Formula, Symmetry, Case, Method, Remark, Result
cubic yttria, -, "Zn_i diffusion, path: the lowest for long-range travel, charge +2", DFT-PBEsol, not checked against measurements, lowest principal value of the saddle's elastic dipole less the ground state's orientation average (positive if it expands the crystal) -9.5 eV; middle principal value of the saddle's elastic dipole less the ground state's orientation average (positive if it expands the crystal) -0.1 eV; highest principal value of the saddle's elastic dipole less the ground state's orientation average (positive if it expands the crystal) 1.7 eV
"aminated monoclinic HfO2(001), with 3.8 bridging NH2 and 3.8 bridging OH per nm²", -, "O atom (bonded to H and C; donating an H bond to O) of intact adsorbed hexafluoroacetylacetone (enol), coverage 0.95 per nm²", PBEsol ΔSCF on r2SCAN+rVV10 geometries, "its lab check passed, but had no case like this; the surface is metastable, as it has a lower form; at best metastable, as a reacted form is lower; a bond of the surface opens", "core-level O 1s binding energy (from the vacuum level of the adsorbate-free surface, calibrated to one measured line) 537.42 eV; core-level O 1s binding-energy shift (relative to the substrate's own line) 2.60 eV"
monoclinic zirconium dioxide, -, "strontium-vacancy pair (Sr_Zr–V_O), charge +1, spin 1/2, on the O site with 3 Zr at a mean 2.09 Å, about C1 symmetry, nucleus: Zr with 7 O at 2.02 to 2.38 Å, 2.34 Å from the atom with the most spin", PBEsol on HSE06 geometries, this charge is never the stable one, quadrupole coupling eQVzz/h of ⁹¹Zr -35.1 MHz; net spin on the atom (in its Voronoi cell) -0.008 electrons
α-cristobalite SiO2(101) with 4.9 single silanols per nm², -, "reaction O-InMe2* + OH → O-InMe(OH)* + Me (ligand's substitution by a radical; following O-H* + InMe3 → O-InMe2* + CH4; the grafted In is bonded to one O and one OH of the surface), 1.63 nm² cell", r2SCAN+rVV10, not checked against measurements; no saddle was found; the barrier from the intact adsorbed state is unknown, "activation barrier (from the start of the path) 0.00 eV; overall barrier (largest rise from any state to a later one, desorption included) 0.31 eV"
amorphous In-Ga-Zn-O (In:Ga:Zn = 4:1:1), -, "In atom (bonded to 6 O; 3.65 Å from the defect) at an O vacancy (charge +2; the missing O was bonded to 3 In; nearest metals In at 2.3 Å, In at 2.4 Å, In at 2.8 Å, In at 3.6 Å and In at 3.6 Å)", DFT (r2SCAN), "such values missed their lab check, which had only other elements; a learned potential made the glass; includes a lasting rearrangement of the glass", quadrupole coupling C_Q of ¹¹⁵In 133 MHz; field-gradient asymmetry η 0.63
h-BN, P63/mmc, "N on B's site next to a vacancy of B, at the measured lattice, charge +2, C2v symmetry", DFT (r2SCAN), the defect's name may not fit its relaxed structure, mean distance from N to 2 N neighbours (for one of the defect's two N) 1.346 Å; bond length N-N (the 2nd shortest at the defect) 1.340 Å; net spin moment 1 μB
Ti3AlC–monoclinic HfO2–Ti3AlC junction with all three layers (001)-oriented, -, O atom (bonded to 1 Ti at 1.99 Å and 2 Hf at 2.00 to 2.21 Å; 3.2 Å from the defect's centre; 1.9 Å into the monoclinic HfO2(001) from the electrode's outer plane) at C on O's site (1.5 Å outside the electrode's outer plane) in a stack, r2SCAN ΔSCF, atoms' shifts narrowly missed their lab check; one small model of the interface; atoms move off their sites; the stack's own moments are left out; the oxide's binding energies are probably too high, "core-level O 1s binding energy (from the Fermi level, calibrated to one measured line) 530.63 eV"
cation–anion co-doped tetragonal ZrO2 (P42/nmc) with Al on 3.12% of cation sites and Cl on 1.56% of anion sites, -, "fully relaxed, single Zr31AlO63Cl SQS", DFT (LDA), the same calculation in r2SCAN+rVV10 missed its lab check, mean static permittivity (at fixed strain) 38.5; lowest principal static permittivity (at fixed strain) 20.6; middle principal static permittivity (at fixed strain) 46.8; highest principal static permittivity (at fixed strain) 48.1
adsorbed RuCl2(CO)3 on Ru(0001) with preadsorbed C2H5 at 3.9 per nm², -, 1.02 nm² surface supercell, rev-vdW-DF2, -, net Bader charge on the adsorbate -1.30 e; work function change on adsorption 1.17 eV; highest harmonic wavenumber of the adsorbate 1990 cm-1
"Ni(CH2CHCH2)2* dissociation to Ni(CH2CHCH2)(CH2CHCH)* + H* on the Ni/Si termination of NiSi(111), H-precovered at 2.6 nm⁻²", -, 1.16 nm² surface supercell, harmonic transition-state theory on RPBE//rev-vdW-DF2, "the layer rearranges into a higher form than its reference, and a lower one may exist; may be too fast, as any rise to the separated fragments isn't counted", "log10 of the forward rate constant in s⁻¹ (200 °C) 3.3; log10 of the forward rate constant in s⁻¹ (300 °C) 4.9; log10 of the forward rate constant in s⁻¹ (400 °C) 6.0; log10 of the reaction probability per collision from the gas (300 °C, if the layer doesn't block it) -8.2"
wurtzite aluminum nitride, -, "silver incorporated on the aluminum sublattice (Ag_Al), charge 0, spin 1, about C1 symmetry, nucleus: N with 3 Al at 1.87 to 1.89 Å and 1 Ag at 2.17 Å, with the most spin", hybrid DFT (HSE06), -, isotropic ¹⁴N hyperfine coupling a 10.1 MHz; axial ¹⁴N hyperfine coupling b (A∥ = a + 2b) 11.3 MHz; quadrupole coupling eQVzz/h of ¹⁴N 4.15 MHz; field-gradient asymmetry η 0.08; net spin on the atom (in its Voronoi cell) 0.471 electrons; net s spin on the atom (in its PAW sphere) 0.013 electrons
hydroxylated α-Al2O3(0001) (15.3 bridging OH/nm²), -, "F atom (bonded to P; accepting 2 H bonds from O; one of 4 alike) of intact adsorbed PF5, 0.73 nm⁻² coverage", HSE06 ΔSCF on r2SCAN+rVV10 geometries, "not checked against measurements; at best metastable, as a reacted form is lower; a bond of the surface opens", "core-level F 1s binding-energy shift (relative to F bonded to P in gaseous PF5, a mean over 5 such atoms) -4.02 eV"